Q: What does PBEsol ΔSCF on r2SCAN+rVV10 geometries give for a Mg atom (bonded to 2 C, and to 4 W of the surface) of intact adsorbed MgCp2 on clean W(110) surface (surface concentration Γ = 0.88 nm⁻²) (remark: its lab check passed, but had no case like this; partly dissociated, with a bond stretched by over 18%; its calibration, in a metal, may not carry over)?
A: The core-level Mg 2p3/2 binding energy (from the Fermi level, calibrated to one measured line) is 49.69 eV.